We ran ωB97X-D3(BJ) on gaseous [(CuI)2]⁺ (doublet, cation of: copper monoiodide dimer) and found that its Hirshfeld charge on each Cu atom is 0.47 e, its Hirshfeld charge on each I atom is 0.04 e, its Hirshfeld spin population on each Cu atom is 0.21 and its Hirshfeld spin population on each I atom is 0.29.